Relaxed structures from a DFT study of Cr on Pt's site at the 1/2⟨110⟩ 60° dislocation in Pt (Fm-3m)

They can include metastable forms and reference structures, such as a clean host or a free molecule. Learned potentials proposed many of the starting structures, and made any amorphous part.

The defect in the dipole's cell (CrPt629, net moment 1.7 μB), relaxed in PBEsol with the first 423 atoms held:
630
Lattice="42.2779 0 -0.6929 1.1936 27.1104 0.6847 0 0 8.3149" pbc="T T T"
Pt 40.86 10.074 -0.264
Pt 42.398 12.442 -0.335
Pt 39.259 14.587 -0.259
Pt 14.929 1.365 -0.198
Pt 39.349 7.726 -0.17
Pt 36.134 9.88 -0.16
Pt 37.696 12.225 -0.211
Pt 41.211 3.319 -0.053
Pt 37.839 5.403 -0.083
Pt 34.557 14.402 -0.139
Pt 34.724 0.798 -0.013
Pt 39.685 1.034 0.012
Pt 36.293 3.096 -0.031
Pt 32.961 19.008 -0.016
Pt 28.44 18.987 0.079
Pt 30.981 21.285 0.077
Pt 6.497 8.136 0.16
Pt 23.827 19.183 0.162
Pt 19.104 19.406 0.208
Pt 25.807 21.382 0.175
Pt 20.867 21.591 0.25
Pt 27.601 23.53 0.167
Pt 3.283 10.302 0.276
Pt 32.673 23.462 0.268
Pt 22.611 23.738 0.27
Pt 1.832 7.935 0.397
Pt 3.902 3.552 0.641
Pt 0.425 5.613 0.55
Pt 34.325 25.638 0.584
Pt 2.385 1.282 0.67
Pt 5.384 5.79 0.67
Pt 7.409 1.505 0.841
Pt 36.349 21.351 0.757
Pt 37.831 23.591 0.782
Pt 42.799 23.824 0.782
Pt 39.347 25.862 0.753
Pt 41.306 21.53 0.872
Pt 39.896 19.208 1.022
Pt 40.049 12.33 1.115
Pt 41.607 14.702 1.062
Pt 38.444 16.842 1.143
Pt 12.444 1.446 1.191
Pt 9.064 3.68 1.159
Pt 41.734 7.829 1.162
Pt 38.498 9.97 1.181
Pt 35.341 12.139 1.224
Pt 36.91 14.479 1.191
Pt 14.135 3.605 1.255
Pt 40.266 5.507 1.277
Pt 10.762 5.854 1.346
Pt 36.963 7.631 1.253
Pt 13.284 8.148 1.343
Pt 33.757 16.672 1.294
Pt 35.228 19.006 1.259
Pt 37.2 0.908 1.405
Pt 42.171 1.156 1.377
Pt 38.747 3.204 1.353
Pt 8.763 8.133 1.436
Pt 30.706 18.963 1.42
Pt 2.049 26.11 1.411
Pt 7.009 26.345 1.436
Pt 10.299 10.499 1.458
Pt 11.866 12.784 1.473
Pt 13.451 15.044 1.499
Pt 8.742 15.061 1.545
Pt 15.062 17.283 1.539
Pt 10.327 17.362 1.539
Pt 26.149 19.072 1.509
Pt 7.154 19.589 1.536
Pt 28.346 21.308 1.51
Pt 3.893 21.74 1.505
Pt 8.726 21.892 1.52
Pt 30.121 23.47 1.534
Pt 5.439 24.047 1.453
Pt 5.625 10.413 1.583
Pt 7.17 12.741 1.56
Pt 4.032 14.919 1.631
Pt 5.595 17.263 1.58
Pt 21.477 19.298 1.577
Pt 2.381 19.417 1.591
Pt 16.719 19.502 1.596
Pt 11.931 19.631 1.558
Pt 33.658 21.317 1.557
Pt 23.322 21.483 1.603
Pt 13.566 21.857 1.617
Pt 25.098 23.625 1.606
Pt 10.327 24.161 1.561
Pt 4.186 8.041 1.68
Pt 0.937 10.184 1.742
Pt 2.468 12.557 1.679
Pt 0.869 17.07 1.684
Pt 18.426 21.693 1.653
Pt 20.14 23.853 1.695
Pt 15.229 24.049 1.711
Pt 11.971 26.372 1.709
Pt 16.908 26.219 1.792
Pt 2.878 5.714 1.933
Pt 1.406 3.435 2.005
Pt 35.275 23.471 2.022
Pt 4.893 1.414 2.082
Pt 36.84 25.73 2.113
Pt 41.839 25.987 2.124
Pt 6.46 3.672 2.175
Pt 40.326 23.708 2.189
Pt 42.273 19.314 2.337
Pt 38.853 21.428 2.261
Pt 42.398 12.442 2.437
Pt 40.791 16.959 2.449
Pt 9.943 1.492 2.474
Pt 40.859 10.074 2.507
Pt 39.259 14.587 2.513
Pt 37.541 19.102 2.509
Pt 14.929 1.365 2.573
Pt 8.079 5.824 2.644
Pt 39.349 7.726 2.602
Pt 36.134 9.88 2.612
Pt 37.696 12.225 2.561
Pt 34.557 14.402 2.632
Pt 36.102 16.73 2.608
Pt 36.293 3.096 2.741
Pt 41.211 3.319 2.719
Pt 11.615 3.668 2.662
Pt 37.839 5.403 2.688
Pt 13.394 5.828 2.683
Pt 34.724 0.798 2.759
Pt 39.685 1.034 2.783
Pt 11.017 8.177 2.773
Pt 12.629 10.482 2.798
Pt 14.214 12.732 2.826
Pt 32.961 19.008 2.756
Pt 30.98 21.285 2.848
Pt 2.986 23.939 2.84
Pt 4.534 26.236 2.789
Pt 6.497 8.136 2.932
Pt 7.97 10.47 2.898
Pt 9.519 12.784 2.899
Pt 15.803 14.967 2.87
Pt 11.096 15.078 2.904
Pt 17.423 17.193 2.923
Pt 7.96 17.331 2.938
Pt 12.695 17.344 2.923
Pt 28.44 18.987 2.851
Pt 23.827 19.183 2.934
Pt 4.767 19.512 2.939
Pt 9.541 19.634 2.925
Pt 25.807 21.382 2.947
Pt 1.466 21.637 2.916
Pt 6.312 21.83 2.886
Pt 11.142 21.902 2.95
Pt 27.601 23.53 2.939
Pt 7.883 24.131 2.87
Pt 9.486 26.403 2.935
Pt 3.283 10.302 3.048
Pt 4.817 12.664 3.001
Pt 6.387 15.004 2.968
Pt 3.231 17.173 3.01
Pt 19.104 19.406 2.98
Pt 14.325 19.58 2.967
Pt 20.867 21.591 3.021
Pt 15.994 21.783 3.035
Pt 32.672 23.462 3.04
Pt 22.611 23.738 3.042
Pt 12.779 24.121 3.044
Pt 1.679 14.814 3.077
Pt 17.681 23.958 3.103
Pt 1.832 7.935 3.169
Pt 14.443 26.308 3.173
Pt 0.425 5.613 3.322
Pt 2.385 1.282 3.441
Pt 3.902 3.552 3.412
Pt 5.385 5.79 3.442
Pt 34.325 25.638 3.356
Pt 36.348 21.351 3.529
Pt 39.347 25.862 3.524
Pt 7.409 1.505 3.613
Pt 41.306 21.53 3.643
Pt 37.831 23.591 3.554
Pt 42.799 23.824 3.553
Pt 41.607 14.702 3.833
Pt 39.896 19.208 3.794
Pt 9.064 3.68 3.931
Pt 41.734 7.829 3.933
Pt 40.049 12.33 3.886
Pt 38.444 16.842 3.915
Pt 12.444 1.446 3.963
Pt 14.135 3.605 4.027
Pt 40.266 5.507 4.048
Pt 36.963 7.631 4.025
Pt 38.498 9.97 3.953
Pt 35.341 12.139 3.996
Pt 36.91 14.479 3.962
Pt 35.228 19.006 4.031
Pt 42.171 1.156 4.149
Pt 38.747 3.204 4.125
Pt 10.763 5.854 4.118
Pt 13.284 8.148 4.114
Pt 33.757 16.672 4.065
Pt 37.2 0.908 4.177
Pt 8.763 8.133 4.208
Pt 10.299 10.499 4.23
Pt 11.866 12.784 4.245
Pt 30.706 18.963 4.192
Pt 5.439 24.047 4.225
Pt 2.049 26.11 4.182
Pt 7.009 26.345 4.208
Pt 7.17 12.741 4.331
Pt 13.451 15.044 4.271
Pt 8.742 15.061 4.316
Pt 15.062 17.283 4.311
Pt 10.327 17.362 4.311
Pt 26.149 19.072 4.281
Pt 21.477 19.298 4.349
Pt 7.153 19.589 4.308
Pt 11.931 19.631 4.33
Pt 28.345 21.308 4.282
Pt 33.657 21.317 4.329
Pt 3.893 21.74 4.277
Pt 8.726 21.892 4.292
Pt 30.12 23.47 4.306
Pt 10.327 24.161 4.332
Pt 5.625 10.413 4.355
Pt 2.468 12.557 4.45
Pt 4.032 14.919 4.403
Pt 5.595 17.263 4.352
Pt 2.381 19.417 4.362
Pt 16.719 19.502 4.367
Pt 23.322 21.483 4.375
Pt 18.426 21.693 4.425
Pt 13.566 21.857 4.389
Pt 25.097 23.625 4.377
Pt 4.186 8.041 4.452
Pt 0.937 10.184 4.514
Pt 0.869 17.07 4.456
Pt 20.14 23.853 4.467
Pt 15.229 24.049 4.482
Pt 11.971 26.372 4.48
Pt 16.908 26.219 4.564
Pt 2.878 5.714 4.705
Pt 1.406 3.435 4.777
Pt 35.275 23.471 4.794
Pt 4.894 1.414 4.854
Pt 6.46 3.672 4.947
Pt 36.84 25.729 4.884
Pt 41.839 25.987 4.895
Pt 38.853 21.428 5.033
Pt 40.325 23.708 4.96
Pt 42.273 19.314 5.109
Pt 9.943 1.492 5.246
Pt 42.398 12.442 5.208
Pt 40.791 16.959 5.22
Pt 14.929 1.365 5.345
Pt 40.859 10.074 5.279
Pt 37.696 12.225 5.332
Pt 39.259 14.587 5.284
Pt 37.541 19.102 5.281
Pt 11.615 3.668 5.433
Pt 8.079 5.824 5.416
Pt 39.349 7.726 5.373
Pt 36.134 9.88 5.384
Pt 34.557 14.402 5.404
Pt 36.102 16.73 5.38
Pt 34.724 0.798 5.53
Pt 36.293 3.096 5.513
Pt 41.211 3.319 5.491
Pt 37.839 5.403 5.46
Pt 13.394 5.828 5.455
Pt 11.017 8.177 5.545
Pt 32.961 19.008 5.528
Pt 39.685 1.034 5.555
Pt 12.629 10.482 5.569
Pt 14.214 12.732 5.597
Pt 15.803 14.967 5.641
Pt 28.44 18.987 5.622
Pt 30.98 21.285 5.62
Pt 2.986 23.939 5.612
Pt 7.883 24.131 5.642
Pt 4.534 26.236 5.56
Pt 6.497 8.136 5.703
Pt 7.97 10.47 5.67
Pt 9.519 12.784 5.67
Pt 6.387 15.004 5.739
Pt 11.096 15.078 5.675
Pt 17.423 17.193 5.695
Pt 7.96 17.331 5.71
Pt 12.695 17.344 5.695
Pt 23.827 19.183 5.705
Pt 4.767 19.512 5.711
Pt 9.541 19.634 5.697
Pt 14.325 19.58 5.739
Pt 25.806 21.382 5.718
Pt 1.465 21.637 5.688
Pt 6.312 21.83 5.658
Pt 11.142 21.902 5.722
Pt 27.6 23.529 5.711
Pt 9.486 26.403 5.706
Pt 3.283 10.302 5.819
Pt 4.817 12.664 5.772
Pt 1.679 14.814 5.848
Pt 3.231 17.173 5.782
Pt 19.104 19.406 5.751
Pt 20.867 21.591 5.793
Pt 15.994 21.783 5.807
Pt 32.672 23.462 5.812
Pt 22.61 23.738 5.813
Pt 12.779 24.121 5.815
Pt 1.832 7.935 5.94
Pt 17.68 23.958 5.875
Pt 14.443 26.308 5.944
Pt 0.425 5.613 6.093
Pt 34.325 25.638 6.127
Pt 2.385 1.282 6.213
Pt 3.902 3.552 6.184
Pt 5.385 5.79 6.213
Pt 36.348 21.351 6.3
Pt 37.831 23.591 6.326
Pt 42.799 23.824 6.325
Pt 39.347 25.862 6.296
Pt 7.409 1.505 6.384
Pt 41.306 21.53 6.415
Pt 41.607 14.702 6.605
Pt 39.896 19.208 6.565
Pt 12.444 1.446 6.735
Pt 9.064 3.68 6.702
Pt 41.734 7.829 6.705
Pt 38.498 9.97 6.725
Pt 40.049 12.33 6.658
Pt 36.91 14.479 6.734
Pt 38.444 16.842 6.686
Pt 14.135 3.605 6.798
Pt 40.266 5.507 6.82
Pt 36.963 7.631 6.797
Pt 35.341 12.139 6.768
Pt 33.757 16.672 6.837
Pt 35.228 19.006 6.802
Pt 37.2 0.908 6.948
Pt 42.171 1.156 6.921
Pt 38.747 3.204 6.897
Pt 10.762 5.854 6.889
Pt 13.284 8.148 6.886
Pt 8.763 8.133 6.98
Pt 10.299 10.499 7.002
Pt 11.866 12.784 7.017
Pt 13.451 15.044 7.042
Pt 30.706 18.962 6.963
Pt 3.893 21.74 7.048
Pt 5.439 24.047 6.996
Pt 2.049 26.11 6.954
Pt 7.009 26.345 6.979
Pt 5.625 10.413 7.126
Pt 7.17 12.741 7.103
Pt 8.742 15.061 7.088
Pt 5.595 17.263 7.123
Pt 15.062 17.283 7.083
Pt 10.327 17.362 7.083
Pt 26.149 19.072 7.053
Pt 21.477 19.298 7.12
Pt 2.381 19.417 7.134
Pt 16.719 19.502 7.139
Pt 7.153 19.589 7.08
Pt 11.931 19.631 7.101
Pt 28.345 21.308 7.054
Pt 33.657 21.317 7.101
Pt 23.322 21.483 7.147
Pt 8.726 21.892 7.063
Pt 30.12 23.47 7.078
Pt 25.097 23.625 7.149
Pt 10.327 24.161 7.104
Pt 4.186 8.041 7.224
Pt 2.468 12.557 7.222
Pt 4.032 14.919 7.174
Pt 0.869 17.07 7.227
Pt 18.426 21.693 7.196
Pt 13.566 21.857 7.16
Pt 20.14 23.853 7.239
Pt 0.937 10.184 7.286
Pt 15.229 24.049 7.254
Pt 16.908 26.219 7.336
Pt 11.971 26.372 7.252
Pt 1.406 3.435 7.549
Pt 2.878 5.714 7.477
Pt 4.893 1.414 7.625
Pt 35.275 23.471 7.566
Pt 6.46 3.672 7.718
Pt 40.325 23.708 7.732
Pt 36.84 25.729 7.656
Pt 41.839 25.987 7.667
Pt 38.853 21.428 7.804
Pt 42.273 19.314 7.88
Pt 9.943 1.492 8.018
Pt 40.791 16.959 7.992
Pt 37.541 19.102 8.053
Pt 11.615 3.668 8.205
Pt 8.079 5.824 8.187
Pt 13.393 5.828 8.227
Pt 36.102 16.73 8.152
Pt 11.017 8.177 8.317
Pt 12.629 10.482 8.341
Pt 4.533 26.236 8.332
Pt 7.97 10.47 8.442
Pt 14.214 12.732 8.369
Pt 9.519 12.784 8.442
Pt 15.803 14.967 8.413
Pt 11.096 15.078 8.447
Pt 6.312 21.83 8.429
Pt 2.986 23.939 8.384
Pt 7.883 24.131 8.414
Pt 4.817 12.664 8.544
Pt 6.387 15.004 8.511
Pt 17.423 17.193 8.467
Pt 7.96 17.331 8.482
Pt 12.695 17.344 8.467
Pt 4.767 19.512 8.483
Pt 9.541 19.634 8.468
Pt 14.325 19.58 8.511
Pt 1.465 21.637 8.46
Pt 11.142 21.902 8.493
Pt 9.485 26.403 8.478
Pt 1.679 14.814 8.62
Pt 3.231 17.173 8.554
Pt 15.994 21.783 8.578
Pt 17.68 23.958 8.647
Pt 12.779 24.121 8.587
Pt 14.443 26.308 8.716
Pt 24.83 0.918 -0.366
Pt 29.76 0.769 -0.283
Pt 19.888 1.141 -0.292
Pt 26.502 3.092 -0.283
Pt 21.597 3.282 -0.269
Pt 28.15 5.293 -0.187
Pt 23.307 5.444 -0.225
Pt 31.4 2.983 -0.139
Pt 33.003 5.25 -0.097
Pt 29.796 7.51 -0.137
Pt 25.01 7.638 -0.13
Pt 34.578 7.553 -0.113
Pt 31.4 9.776 -0.118
Pt 26.668 9.855 -0.124
Pt 28.278 12.093 -0.08
Pt 32.985 12.08 -0.124
Pt 23.579 12.267 -0.052
Pt 29.861 14.354 -0.053
Pt 25.168 14.49 0.009
Pt 31.427 16.641 -0.038
Pt 20.491 14.74 0.06
Pt 26.767 16.723 0.053
Pt 22.111 16.963 0.12
Pt 29.292 25.689 0.234
Pt 24.327 25.876 0.279
Pt 19.376 26.112 0.375
Pt 27.289 0.832 1.026
Pt 22.363 1.026 1.049
Pt 17.41 1.26 1.143
Pt 24.057 3.19 1.1
Pt 28.948 3.022 1.152
Pt 19.132 3.398 1.154
Pt 30.585 5.24 1.243
Pt 25.724 5.391 1.189
Pt 20.888 5.551 1.179
Pt 15.934 5.752 1.247
Pt 27.364 7.56 1.247
Pt 22.664 7.729 1.235
Pt 32.246 0.74 1.261
Pt 33.846 3.012 1.324
Pt 35.418 5.312 1.308
Pt 32.185 7.507 1.27
Pt 17.903 7.949 1.262
Pt 29.023 9.787 1.269
Pt 33.766 9.81 1.255
Pt 24.316 9.897 1.283
Pt 19.618 10.168 1.298
Pt 25.923 12.145 1.32
Pt 30.629 12.06 1.289
Pt 32.209 14.356 1.293
Pt 14.959 10.407 1.368
Pt 21.239 12.389 1.355
Pt 16.56 12.636 1.41
Pt 27.512 14.396 1.366
Pt 22.83 14.609 1.421
Pt 29.096 16.655 1.395
Pt 18.15 14.86 1.466
Pt 24.441 16.833 1.476
Pt 19.772 17.083 1.526
Pt 26.806 25.772 1.622
Pt 31.792 25.649 1.723
Pt 21.851 25.993 1.715
Pt 24.827 0.924 2.406
Pt 29.759 0.769 2.488
Pt 19.884 1.137 2.479
Pt 26.499 3.104 2.492
Pt 21.599 3.282 2.502
Pt 31.4 2.982 2.634
Pt 16.643 3.51 2.587
Pt 28.163 5.281 2.58
Pt 23.341 5.478 2.55
Pt 18.425 5.653 2.591
Pt 29.783 7.506 2.636
Cr 25.013 7.638 2.602
Pt 20.268 7.838 2.618
Pt 26.644 9.809 2.648
Pt 32.984 12.079 2.648
Pt 33.002 5.25 2.675
Pt 34.575 7.552 2.657
Pt 15.577 8.06 2.684
Pt 31.395 9.775 2.653
Pt 21.954 10.048 2.664
Pt 17.287 10.293 2.716
Pt 28.277 12.088 2.691
Pt 23.581 12.252 2.72
Pt 29.863 14.358 2.718
Pt 31.428 16.642 2.734
Pt 18.901 12.515 2.768
Pt 25.169 14.482 2.779
Pt 20.492 14.738 2.831
Pt 26.767 16.721 2.823
Pt 22.111 16.96 2.891
Pt 29.29 25.692 3.004
Pt 24.327 25.877 3.051
Pt 19.375 26.111 3.147
Pt 27.288 0.833 3.796
Pt 22.361 1.025 3.82
Pt 17.409 1.26 3.916
Pt 28.949 3.021 3.928
Pt 24.055 3.19 3.869
Pt 19.13 3.397 3.924
Pt 25.722 5.394 3.919
Pt 20.884 5.549 3.946
Pt 32.246 0.741 4.032
Pt 30.584 5.24 4.019
Pt 15.933 5.751 4.017
Pt 32.185 7.506 4.04
Pt 27.366 7.556 3.979
Pt 22.665 7.725 3.966
Pt 17.903 7.949 4.031
Pt 29.022 9.786 4.038
Pt 33.766 9.81 4.026
Pt 24.315 9.903 4.018
Pt 33.846 3.012 4.096
Pt 35.418 5.312 4.08
Pt 19.617 10.168 4.074
Pt 14.959 10.407 4.14
Pt 25.923 12.147 4.088
Pt 30.629 12.059 4.059
Pt 21.24 12.389 4.129
Pt 27.512 14.396 4.136
Pt 32.209 14.356 4.065
Pt 16.56 12.636 4.181
Pt 22.83 14.609 4.191
Pt 18.15 14.86 4.237
Pt 29.096 16.654 4.166
Pt 24.441 16.834 4.246
Pt 19.772 17.083 4.297
Pt 26.805 25.772 4.393
Pt 31.791 25.649 4.494
Pt 21.85 25.993 4.487
Pt 24.828 0.919 5.177
Pt 29.76 0.768 5.259
Pt 19.887 1.141 5.25
Pt 26.502 3.091 5.265
Pt 21.595 3.281 5.274
Pt 28.15 5.292 5.348
Pt 23.304 5.441 5.323
Pt 25.011 7.631 5.331
Pt 31.4 2.983 5.407
Pt 16.64 3.509 5.359
Pt 33.003 5.25 5.446
Pt 18.416 5.652 5.362
Pt 29.796 7.509 5.41
Pt 34.578 7.553 5.428
Pt 20.255 7.835 5.392
Pt 31.4 9.776 5.424
Pt 26.666 9.851 5.423
Pt 21.965 10.04 5.431
Pt 32.985 12.08 5.418
Pt 15.574 8.06 5.454
Pt 17.287 10.293 5.488
Pt 28.277 12.091 5.463
Pt 23.579 12.267 5.493
Pt 18.901 12.516 5.54
Pt 29.861 14.353 5.489
Pt 31.427 16.641 5.505
Pt 25.167 14.492 5.551
Pt 20.491 14.74 5.602
Pt 26.767 16.724 5.594
Pt 22.111 16.964 5.662
Pt 29.291 25.69 5.774
Pt 24.326 25.876 5.822
Pt 19.376 26.112 5.919
Pt 27.295 0.819 6.568
Pt 22.361 1.022 6.592
Pt 24.055 3.177 6.642
Pt 17.41 1.26 6.687
Pt 28.945 3.024 6.697
Pt 19.125 3.396 6.696
Pt 25.727 5.366 6.712
Pt 20.866 5.545 6.72
Pt 32.246 0.74 6.804
Pt 30.582 5.242 6.789
Pt 15.929 5.751 6.79
Pt 32.199 7.507 6.812
Pt 27.391 7.564 6.771
Pt 22.637 7.724 6.758
Pt 17.891 7.948 6.804
Pt 29.035 9.793 6.811
Pt 33.769 9.812 6.798
Pt 24.312 9.93 6.807
Pt 19.621 10.167 6.843
Pt 30.632 12.061 6.831
Pt 32.208 14.356 6.836
Pt 33.847 3.012 6.867
Pt 35.418 5.312 6.851
Pt 14.959 10.407 6.911
Pt 25.923 12.167 6.862
Pt 21.241 12.39 6.9
Pt 27.512 14.403 6.908
Pt 29.096 16.654 6.938
Pt 16.559 12.637 6.953
Pt 22.827 14.622 6.964
Pt 18.15 14.861 7.009
Pt 24.442 16.839 7.019
Pt 19.772 17.084 7.069
Pt 26.805 25.769 7.164
Pt 31.791 25.649 7.266
Pt 21.849 25.994 7.259
Pt 16.641 3.51 8.131
Pt 18.418 5.653 8.136
Pt 20.254 7.836 8.159
Pt 15.575 8.06 8.229
Pt 21.965 10.041 8.21
Pt 17.287 10.293 8.259
Pt 18.901 12.516 8.31

The defect in the perfect supercell (CrPt242, net moment 1.8 μB), relaxed in PBEsol with the first 39 atoms held:
243
Lattice="21.6026 0 1.3858 12.0015 20.3671 1.3858 0 0 8.3149" pbc="T T T"
Pt 7.201 6.789 1.386
Pt 8.801 9.052 1.386
Pt 8.001 4.526 2.772
Pt 9.601 6.789 2.772
Pt 6.401 9.052 2.772
Pt 11.201 9.052 2.772
Pt 17.602 11.315 2.772
Pt 22.403 11.315 2.772
Pt 19.202 13.578 2.772
Pt 20.803 15.841 2.772
Pt 7.201 6.789 4.157
Pt 8.801 9.052 4.157
Pt 20.002 11.315 4.157
Pt 24.803 11.315 4.157
Pt 21.603 13.578 4.157
Pt 8.001 4.526 5.543
Pt 9.601 6.789 5.543
Pt 6.401 9.052 5.543
Pt 11.201 9.052 5.543
Pt 17.602 11.315 5.543
Pt 22.403 11.315 5.543
Pt 19.202 13.578 5.543
Pt 20.803 15.841 5.543
Pt 7.201 6.789 6.929
Pt 8.801 9.052 6.929
Pt 20.002 11.315 6.929
Pt 24.803 11.315 6.929
Pt 21.603 13.578 6.929
Pt 8.001 4.526 8.315
Pt 9.601 6.789 8.315
Pt 6.401 9.052 8.315
Pt 11.201 9.052 8.315
Pt 17.602 11.315 8.315
Pt 22.403 11.315 8.315
Pt 19.202 13.578 8.315
Pt 20.803 15.841 8.315
Pt 20.002 11.315 9.701
Pt 24.803 11.315 9.701
Pt 21.603 13.578 9.701
Pt 2.397 0.001 1.387
Pt 7.203 0.001 1.386
Pt 12.005 0.001 1.385
Pt 16.843 0 1.366
Pt 18.415 2.224 1.365
Pt 3.997 2.261 1.386
Pt 8.8 2.264 1.385
Pt 13.604 2.26 1.388
Pt 5.598 4.524 1.385
Pt 10.402 4.526 1.386
Pt 15.204 4.523 1.388
Pt 12.003 6.788 1.386
Pt 16.803 6.784 1.386
Pt 13.601 9.052 1.386
Pt 10.402 11.319 1.386
Pt 15.203 11.314 1.386
Pt 12.001 13.582 1.384
Pt 13.598 15.843 1.386
Pt 19.202 0.001 2.728
Pt 4.809 0.001 2.772
Pt 9.6 0 2.771
Pt 14.405 0.001 2.774
Pt 1.599 2.261 2.773
Pt 6.4 2.264 2.772
Pt 11.202 2.262 2.771
Pt 16.014 2.254 2.769
Pt 20.802 2.264 2.775
Pt 3.199 4.524 2.772
Pt 12.804 4.523 2.773
Pt 17.603 4.522 2.773
Pt 22.401 4.526 2.773
Pt 4.8 6.787 2.771
Pt 14.403 6.787 2.772
Pt 19.201 6.785 2.771
Pt 24.001 6.788 2.771
Pt 16.002 9.053 2.771
Pt 20.802 9.05 2.771
Pt 25.603 9.05 2.772
Pt 8.002 11.317 2.772
Pt 12.802 11.313 2.771
Pt 27.204 11.314 2.772
Pt 9.604 13.583 2.771
Pt 14.401 13.579 2.769
Pt 24.003 13.58 2.773
Pt 28.805 13.583 2.772
Pt 11.201 15.845 2.772
Pt 15.998 15.844 2.771
Pt 25.608 15.845 2.771
Pt 30.407 15.859 2.769
Pt 12.789 18.114 2.766
Pt 17.601 18.105 2.771
Pt 22.405 18.106 2.772
Pt 27.219 18.113 2.771
Pt 31.992 18.142 2.75
Pt 2.394 -0.001 4.156
Pt 7.201 0 4.16
Pt 11.991 0 4.158
Pt 21.588 0.005 4.157
Pt 3.995 2.26 4.159
Pt 8.8 2.262 4.157
Pt 13.606 2.259 4.158
Pt 18.411 2.253 4.158
Pt 5.599 4.524 4.158
Pt 10.402 4.524 4.157
Pt 15.207 4.521 4.158
Pt 20 4.527 4.159
Pt 12.003 6.787 4.158
Pt 16.798 6.797 4.158
Pt 21.601 6.789 4.158
Pt 13.603 9.05 4.157
Pt 18.402 9.053 4.157
Pt 23.202 9.052 4.157
Pt 10.4 11.315 4.158
Pt 15.202 11.317 4.157
Pt 12.005 13.569 4.157
Pt 16.801 13.58 4.157
Pt 26.405 13.579 4.157
Pt 13.596 15.846 4.155
Pt 18.4 15.842 4.157
Pt 23.205 15.843 4.157
Pt 28.005 15.842 4.157
Pt 15.196 18.109 4.156
Pt 20.001 18.104 4.158
Pt 24.806 18.108 4.157
Pt 29.603 18.105 4.16
Pt 4.794 0 5.545
Pt 9.597 -0.001 5.546
Pt 14.403 0.001 5.543
Pt 1.584 2.255 5.546
Pt 6.395 2.262 5.544
Pt 11.2 2.261 5.544
Pt 16.014 2.253 5.548
Pt 20.801 2.264 5.542
Pt 3.194 4.523 5.545
Pt 12.803 4.523 5.543
Pt 17.602 4.522 5.543
Pt 22.401 4.526 5.545
Pt 4.801 6.788 5.542
Pt 14.403 6.787 5.545
Pt 19.2 6.785 5.544
Pt 24.002 6.788 5.544
Pt 16.002 9.054 5.545
Pt 20.801 9.05 5.543
Pt 25.603 9.052 5.543
Pt 8.001 11.317 5.545
Pt 12.802 11.313 5.544
Pt 27.203 11.316 5.544
Pt 9.602 13.582 5.545
Pt 14.401 13.579 5.542
Pt 24.004 13.579 5.544
Pt 28.805 13.579 5.544
Pt 11.199 15.844 5.54
Pt 15.998 15.845 5.541
Pt 25.603 15.843 5.544
Pt 30.406 15.842 5.543
Pt 12.787 18.113 5.545
Pt 17.599 18.105 5.543
Pt 22.4 18.103 5.544
Pt 27.201 18.106 5.544
Pt 31.994 18.115 5.541
Pt 28.815 20.363 5.544
Pt 19.2 -0.001 5.584
Pt 7.198 0 6.93
Pt 12.004 0 6.93
Pt 16.839 -0.001 6.948
Pt 21.56 -0.002 6.948
Pt 18.414 2.223 6.949
Pt 3.989 2.259 6.93
Pt 8.798 2.263 6.929
Pt 13.602 2.261 6.928
Pt 5.596 4.524 6.929
Pt 10.402 4.525 6.929
Pt 15.204 4.524 6.928
Pt 19.998 4.509 6.932
Pt 12.002 6.787 6.93
Pt 16.803 6.785 6.931
Pt 21.6 6.785 6.93
Pt 18.402 9.048 6.93
Pt 13.601 9.052 6.929
Pt 23.201 9.052 6.929
Pt 10.401 11.318 6.93
Pt 15.204 11.315 6.929
Pt 12.001 13.581 6.929
Pt 16.801 13.58 6.928
Pt 26.404 13.579 6.931
Pt 13.598 15.842 6.926
Pt 18.401 15.842 6.928
Pt 23.204 15.842 6.93
Pt 28.003 15.842 6.93
Pt 15.197 18.106 6.926
Pt 20 18.103 6.93
Pt 24.805 18.107 6.93
Pt 29.601 18.104 6.926
Pt 4.796 -0.001 8.315
Pt 9.601 0 8.315
Pt 14.418 0.004 8.316
Cr 19.203 -0.001 8.316
Pt 20.772 2.22 8.315
Pt 1.584 2.255 8.315
Pt 6.397 2.262 8.314
Pt 11.201 2.262 8.315
Pt 16 2.263 8.315
Pt 3.194 4.523 8.315
Pt 12.804 4.524 8.316
Pt 17.603 4.508 8.316
Pt 22.398 4.521 8.316
Pt 4.8 6.787 8.315
Pt 14.403 6.788 8.315
Pt 19.202 6.778 8.316
Pt 24.004 6.792 8.314
Pt 16.003 9.05 8.315
Pt 20.801 9.049 8.315
Pt 25.603 9.052 8.314
Pt 8.002 11.319 8.316
Pt 12.802 11.316 8.314
Pt 27.203 11.314 8.315
Pt 9.601 13.589 8.315
Pt 14.402 13.578 8.314
Pt 24.003 13.579 8.316
Pt 28.804 13.583 8.317
Pt 15.998 15.843 8.313
Pt 25.607 15.844 8.317
Pt 11.198 15.858 8.313
Pt 30.405 15.859 8.316
Pt 12.8 18.104 8.313
Pt 17.6 18.105 8.315
Pt 22.405 18.105 8.316
Pt 27.216 18.112 8.317
Pt 31.989 18.141 8.333
Pt 14.382 20.364 8.315
Pt 21.563 -0.001 9.681
Pt 19.999 4.509 9.7
Pt 21.601 6.785 9.7
Pt 18.403 9.049 9.7
Pt 23.203 9.052 9.701
Pt 16.802 13.579 9.7
Pt 26.401 13.575 9.701
Pt 18.401 15.843 9.7
Pt 23.206 15.844 9.702
Pt 28.007 15.846 9.702
Pt 15.199 18.106 9.701
Pt 20.003 18.105 9.701
Pt 24.813 18.109 9.701
Pt 29.631 18.146 9.7
